First-principles data

compound & symmetry & method & atomic volume [Å^3/atom] \\
\hline
Fe2Pt & P-3m1 & PET-OMat-S (machine-learned potential) & 13.5 \\
cubic Ba$_4$HfSn$_3$O$_{12}$ & Im-3m & PBE & 14.7 \\